Calculated properties

r2SCAN run on Y5O10Te2Cl3 (C2/m, #12) finished: ⟨V_Bader⟩(Y) = 12.8 Å3, ⟨V_Bader⟩(Te) = 18.4 Å3, ⟨V_Bader⟩(Cl) = 30.1 Å3, ⟨V_Bader⟩(O) = 14.4 Å3
r2SCAN + SOC run on OsRb2O2Cl4 (I4/mmm, #139) finished: spin splitting of the valence band = 0.00 meV, valence-band spin-splitting strength αv = 0.00 eV Å, spin splitting ΔCB = 0.00 meV, linear spin-splitting coefficient of the conduction band = 0.00 eV Å
HSE06 run on CsNaVCl6 (C2) finished: computed minimum vertical gap between the valence and conduction bands = 2.46 eV
HSE06 run on CuScSnS3 (Cmcm) finished: computed band gap Eg = 1.57 eV
r2SCAN+rVV10 run on CdKICl2 (Cmcm, #63) finished: potassium electric field gradient (Vzz) = -1.36 ×10²¹ V/m², asymmetry parameter η of the K EFG tensor = 0.53, absolute value of the nuclear quadrupole coupling constant of potassium = 1.99 MHz, highest ν_NQR(K) = 1.04 MHz, cadmium electric field gradient (Vzz) = -18.4 ×10²¹ V/m², asymmetry parameter η of the Cd EFG tensor = 0.00
r2SCAN run on Zn6AuCo (P4/mmm, #123) finished: plasma frequency = 4.87 eV, root-mean-square Fermi velocity = 7.53 ×10⁵ m/s, bulk resistivity × electron mean free path = 17.9 ×10⁻¹⁶ Ω m², ħω_p,min = 2.71 eV, maximum plasma frequency = 5.65 eV, ρλ product along the best axis = 14.0 ×10⁻¹⁶ Ω m²
r2SCAN run on Mn2SrC2 (I4/mmm, #139) finished: net magnetization = 0.00 Bohr magnetons per atom
r2SCAN run on SnMnNb6 (Pm-3, #200) finished: magnetic moment on the niobium atom = -0.22 μB, magnetic moment on the manganese atom = 3.45 μB
r2SCAN run on Ni6Ge2B (P-62m) finished: ⟨V_Bader⟩(Ni) = 10.5 Å3, ⟨V_Bader⟩(Ge) = 12.7 Å3, ⟨V_Bader⟩(B) = 7.3 Å3
r2SCAN+U run on NiMg6O8 (Fm-3m, #225) finished: average QTAIM charge of Mg = 1.75 e, average QTAIM charge of Ni = 1.48 e, average QTAIM charge of O = -1.50 e
r2SCAN run on GaAg6Mg (P4/mmm, #123) finished: nearest-neighbour spacing d(Ag–Ag) = 2.88 Å, nearest-neighbour Ag–Ga distance = 2.88 Å, nearest-neighbour Mg–Ag distance = 2.90 Å
r2SCAN run on Ga3Ir2Sr3 (Cmcm, #63), 193Ir Mössbauer parameters finished: Ir isomer shift relative to Ir metal = 1.05 mm/s
r2SCAN+rVV10 run on PtBa2SbN (P4/mmm, #123) finished: color coordinate L* = 72, a* = -2, CIE b* = 11, CIELAB chroma C* = 12
r2SCAN+rVV10 run on Pa2BaRb2S7 (I4/mmm, #139) finished: conduction-band effective mass parallel to the ab plane = 2.0 m₀
r2SCAN run on Ir5Ti3 (Cmmm, #65) finished: titanium 3d density of states at the Fermi energy per eV per titanium atom = 0.43, iridium 5d density of states at the Fermi energy per eV per iridium atom = 0.37
r2SCAN+U run on Au2NiZnO6 (C2/c, #15) finished: absolute value of the nuclear quadrupole coupling constant of nickel = 6.57 MHz, highest ν_NQR(Ni) = 3.39 MHz
r2SCAN run on Pd4Ti5P4 (I4/m, #87) finished: reflectance at a wavelength of 450 nm = 47 %, reflectance at a wavelength of 550 nm = 52 %, reflectance at a wavelength of 633 nm = 54 %, reflectance at a wavelength of 650 nm = 55 %
HSE06 run on Sr3PoSe2 (P-3m1, #164) finished: computed band gap Eg = 2.12 eV
r2SCAN+rVV10 shifted to the HSE06 gap run on C14H8N6S2 (P-1, #2) finished: n∞ = 1.95, optical permittivity ε_opt = 3.80, refractive index at 589 nm = 2.04, birefringence Δn at long wavelengths = 0.288, birefringence value (Δn) at λ = 589 nm = 0.337, Abbe number = 14
r2SCAN run on Ba2Mg3Cd (P63/mmc) finished: resistivity–mean free path product along the worst axis = 40.6 ×10⁻¹⁶ Ω m²
r2SCAN+U run on Al2MnCa2Si3O13 (P21/m, #11) finished: manganese electric field gradient (Vzz) = 7.73 ×10²¹ V/m², asymmetry parameter η of the Mn EFG tensor = 0.49, absolute value of the nuclear quadrupole coupling constant of manganese = 61.6 MHz, highest ν_NQR(Mn) = 17.7 MHz
HSE06 run on Na2ZnGeO4 (Pc) finished: computed band gap Eg = 4.56 eV
r2SCAN run on C15 Ru2Sm finished: plasma frequency = 3.88 eV, root-mean-square Fermi velocity = 3.54 ×10⁵ m/s, bulk resistivity × electron mean free path = 13.0 ×10⁻¹⁶ Ω m², charge-current spin polarization Pj = -25 %
r2SCAN+rVV10 run on C11H10BrN3O (P-1, #2) finished: ⟨V_Bader⟩(C) = 9.9 Å3, ⟨V_Bader⟩(H) = 6.0 Å3, ⟨V_Bader⟩(O) = 18.3 Å3, ⟨V_Bader⟩(N) = 12.3 Å3, ⟨V_Bader⟩(Br) = 35.1 Å3
r2SCAN run on AgMg2Sc2 (I4/mmm, #139) finished: reflectance at a wavelength of 450 nm = 41 %, reflectance at a wavelength of 550 nm = 55 %, reflectance at a wavelength of 633 nm = 62 %, reflectance at a wavelength of 650 nm = 62 %
r2SCAN+rVV10 run on IrTl3Cl6 (P21/c, #14) finished: normalized first moment of the occupied Cl 3p projected density of states about the VBM = -3.22 eV
HSE06 run on CoBa2N2 (C2/m, #12) finished: computed minimum vertical gap between the valence and conduction bands = 1.28 eV
r2SCAN+rVV10 run on Au4Br3Cl (Cmm2, #35) finished: average QTAIM charge of Au = 0.24 e, average QTAIM charge of Br = -0.20 e, average QTAIM charge of Cl = -0.35 e
r2SCAN run on Zn3AcN3 (P63/m, #176) finished: nearest-neighbour Zn–N distance = 1.96 Å, nearest-neighbour Ac–N distance = 2.68 Å
r2SCAN run on TaCr2Na2Se6 (C2/m, #12) finished: electron effective mass me* along the a direction = 0.71 m₀, electron effective mass along the b axis = 3.8 m₀, electron effective mass perpendicular to the ab plane = 9.4 m₀
HSE06 run on Bi6TiO16P2 (C2, #5) finished: computed band gap Eg = 4.05 eV
r2SCAN run on Ca2NiPt3Sb4 (P-4m2) finished: nearest-neighbour Pt–Sb distance = 2.60 Å, nearest-neighbour Ni–Sb distance = 2.63 Å, nearest-neighbour Ca–Ni distance = 3.36 Å